Simulation summary

Formula	Space group	Method	Magnetic moment [μB per atom]
YbZnPb	P63mc	r2SCAN	0.0